- aqueous half-reaction [Cu(C2H3O2)(H2O)5]⁺ + e⁻ ⇌ [Cu(C2H3O2)(H2O)] + 4 H2O, ligand, in any protonation state: acetate: PBE0-D3(BJ)/SMD//B3LYP-D4 with no outer waters and a literature proton hydration energy (remark: the same calculation in ωB97M-V/SMD missed its lab check; the method's mean absolute error on like measurements is 0.38 V) standard potential E° vs. SHE 0.39 V
- the aqueous half-reaction [Ce(H2O)9]⁴⁺ + e⁻ ⇌ [Ce(H2O)8]³⁺ + H2O: LC-ωPBE-D3(BJ)/SMD//B3LYP-D4 with no outer waters and a literature proton hydration energy (remark: the same calculation in ωB97M-V/SMD missed its lab check; the method's mean absolute error on like measurements is 0.44 V) standard potential E° vs. SHE 3.33 V
- aqueous half-reaction [Ru(NH3)2(H2O)4]³⁺ + e⁻ ⇌ [Ru(NH3)2(H2O)4]²⁺: ωB97M-V/SMD//B3LYP-D4 with 12 explicit outer waters (remark: the method's mean absolute error on like measurements is 0.19 V) standard potential E° vs. SHE 0.28 V
- aqueous half-reaction [MoO2F2(H2O)2] + H⁺ + e⁻ ⇌ [MoOF2(OH)(H2O)2]: r²SCAN-D4/SMD//B3LYP-D4 with 12 explicit outer waters (remark: the method's mean absolute error on like measurements is 0.30 V) standard potential E° vs. SHE -0.04 V
- aqueous half-reaction [Co(HO2)(H2O2)(O2)(H2O)3] + e⁻ ⇌ [Co(HO2)3(H2O)3]⁻, ligand, in any protonation state: peroxide: r²SCAN-D4/SMD//B3LYP-D4 with 12 explicit outer waters (remark: the method's mean absolute error on like measurements is 0.30 V; a ligand is largely a radical, so the oxidation state is only formal) standard potential E° vs. SHE 0.77 V
- the aqueous half-reaction [Cr(OH)(H2O)5]²⁺ + e⁻ ⇌ [Cr(OH)(H2O)4]⁺ + H2O: PBE0-D3(BJ)/SMD//B3LYP-D4 with 12 explicit outer waters (remark: the method's mean absolute error on like measurements is 0.19 V) standard potential E° vs. SHE -0.48 V
- the aqueous half-reaction [Cu(C3H2O4)2(H2O)]²⁻ + e⁻ ⇌ [Cu(C3H2O4)2(H2O)]³⁻, ligand, in any protonation state: malonate: ωB97M-V/C-PCM//B3LYP-D4 with no outer waters and a literature proton hydration energy (remark: the same calculation in ωB97M-V/SMD missed its lab check) standard potential E° vs. SHE -0.62 V
- half-reaction [Co(C₃H₂O₄)(H₂O)₄]⁺(aq) + e⁻ → [Co(C₃H₂O₄)(H₂O)₄](aq), ligand, in any protonation state: malonate: ωB97M-V/SMD//B3LYP-D4 with no outer waters and a literature proton hydration energy (remark: this method missed its lab check; the method's mean absolute error on like measurements is 0.49 V) standard potential E° vs. SHE 1.86 V
- half-reaction [VCl₂(H₂O)₄]⁺(aq) + e⁻ → [VCl₂(H₂O)₄](aq): ωB97M-V/SMD//B3LYP-D4 with 12 explicit outer waters (remark: the method's mean absolute error on like measurements is 0.19 V) standard potential E° vs. SHE -0.12 V
- aqueous half-reaction [MoO2(OH)(H2O)3]⁺ + e⁻ ⇌ [MoO(OH)3(H2O)] + H2O: LC-ωPBE-D3(BJ)/SMD//B3LYP-D4 with no outer waters and a literature proton hydration energy (remark: the same calculation in ωB97M-V/SMD missed its lab check; the method's mean absolute error on like measurements is 0.44 V) standard potential E° vs. SHE 0.55 V
- the aqueous half-reaction [MoOCl2(OH)(H2O)2] + e⁻ ⇌ [MoCl2(OH)3(H2O)]⁻: ωB97M-V/C-PCM//B3LYP-D4 with no outer waters and a literature proton hydration energy (remark: the same calculation in ωB97M-V/SMD missed its lab check) standard potential E° vs. SHE 0.11 V
- aqueous half-reaction [Cu(C5H7O2)(H2O)4]⁺ + e⁻ ⇌ [Cu(C5H7O2)(H2O)] + 3 H2O, ligand, in any protonation state: acetylacetonate: ωB97M-V/C-PCM//B3LYP-D4 with no outer waters and a literature proton hydration energy (remark: the same calculation in ωB97M-V/SMD missed its lab check) standard potential E° vs. SHE 0.21 V
- aqueous half-reaction [Ce(OH)(H2O)7]³⁺ + e⁻ ⇌ [Ce(OH)(H2O)7]²⁺: r²SCAN-D4/SMD//B3LYP-D4 with no outer waters and a literature proton hydration energy (remark: the same calculation in ωB97M-V/SMD missed its lab check; the method's mean absolute error on like measurements is 0.26 V; Ce's f orbital was held fixed, which can move it by several kJ/mol) standard potential E° vs. SHE 0.79 V
- the aqueous half-reaction [VOF2(HF)2(H2O)]⁺ + e⁻ ⇌ [VF4(H2O)2]: ωB97M-V/C-PCM//B3LYP-D4 with no outer waters and a literature proton hydration energy (remark: the same calculation in ωB97M-V/SMD missed its lab check) standard potential E° vs. SHE 3.25 V
- the aqueous half-reaction [VO(OH)(H2O)4]²⁺ + e⁻ ⇌ [VO(OH)(H2O)4]⁺: PBE0-D3(BJ)/SMD//B3LYP-D4 with 12 explicit outer waters (remark: the method's mean absolute error on like measurements is 0.19 V) standard potential E° vs. SHE 1.23 V
- aqueous half-reaction [MoF2(OH)3(H2O)]⁻ + H⁺ + e⁻ ⇌ [MoF2(OH)2(H2O)2]⁻: PBE0-D3(BJ)/SMD//B3LYP-D4 with no outer waters (remark: the same calculation in ωB97M-V/SMD missed its lab check; the method's mean absolute error on like measurements is 0.38 V) standard potential E° vs. SHE -0.57 V
- aqueous half-reaction [Ru(NO3)(H2O)5]²⁺ + e⁻ ⇌ [Ru(NO3)(H2O)5]⁺, ligand, in any protonation state: nitrate: PBE0-D3(BJ)/SMD//B3LYP-D4 with no outer waters and a literature proton hydration energy (remark: the same calculation in ωB97M-V/SMD missed its lab check; the method's mean absolute error on like measurements is 0.38 V) standard potential E° vs. SHE 0.67 V
- aqueous half-reaction [MoOF3(HF)(H2O)] + H⁺ + e⁻ ⇌ [MoF4(H2O)2]: ωB97M-V/C-PCM//B3LYP-D4 with no outer waters (remark: the same calculation in ωB97M-V/SMD missed its lab check; a structure keeps a stray imaginary mode) standard potential E° vs. SHE 0.35 V
- 2-electron reduction of aqueous [PtCl₃(OH)₂(H₂O)]⁻ to [PtCl₃(H₂O)]⁻ with uptake of 2 H⁺ and loss of 2 H₂O: ωB97M-V/SMD//B3LYP-D4 with no outer waters (remark: this method missed its lab check; the method's mean absolute error on like measurements is 0.49 V; a species may have a lower form) standard potential E° vs. SHE 1.27 V
- aqueous half-reaction [MoOCl(OH)2(H2O)2] + H⁺ + e⁻ ⇌ [MoCl(OH)3(H2O)2]: r²SCAN-D4/SMD//B3LYP-D4 with no outer waters (remark: the same calculation in ωB97M-V/SMD missed its lab check; the method's mean absolute error on like measurements is 0.26 V) standard potential E° vs. SHE -0.44 V
- aqueous half-reaction [MoOF5]⁻ + e⁻ ⇌ [MoOF5]²⁻: ωB97M-V/SMD//B3LYP-D4 with 12 explicit outer waters (remark: the method's mean absolute error on like measurements is 0.19 V) standard potential E° vs. SHE 1.13 V
- the aqueous half-reaction [CrOF4(OH)]⁻ + 3 H⁺ + 3 e⁻ ⇌ [CrF4(H2O)2]⁻: r²SCAN-D4/SMD//B3LYP-D4 with 12 explicit outer waters (remark: the method's mean absolute error on like measurements is 0.30 V; a relaxation didn't converge; a species often fell apart among outer waters) standard potential E° vs. SHE 1.77 V
- aqueous half-reaction [Au(OH)(H2O)3]²⁺ + 2 e⁻ ⇌ [Au(OH)(H2O)] + 2 H2O: LC-ωPBE-D3(BJ)/SMD//B3LYP-D4 with no outer waters and a literature proton hydration energy (remark: the same calculation in ωB97M-V/SMD missed its lab check; the method's mean absolute error on like measurements is 0.44 V) standard potential E° vs. SHE 1.60 V
- aqueous half-reaction [SnF(OH)3(H2O)2] + 2 H⁺ + 2 e⁻ ⇌ [SnF(OH)(H2O)2] + 2 H2O: PBE0-D3(BJ)/SMD//B3LYP-D4 with 12 explicit outer waters (remark: the method's mean absolute error on like measurements is 0.19 V) standard potential E° vs. SHE 0.23 V